DFT results

LaVNiP2 in I-4m2, neutral Vac_{P} defect, 25-site supercell, all Δμ = 0 relative to the elemental phases | MACE-MPA-0 (machine-learned potential) | defect formation energy 3.01 eV
Ba2Ag2Zn4GaPb in C2 | PET-MAD-S 1.6 (machine-learned potential) | average volume per atom 24.0 Å3/atom